Calculations on PbZrCaO5 (space group P-1) (-1.2% uniaxial strain along [100]) with r²SCAN+rVV10 yield an energy relative to the unstrained cell of 0.907 meV/atom and a uniaxial stress, positive in tension of -1.712 GPa.
With PET-OMat-S (machine-learned potential), we obtain for ZrInLiSe3 (space group P21/m) (remark: without LO-TO splitting) a highest zone-center phonon frequency of 412 cm⁻¹.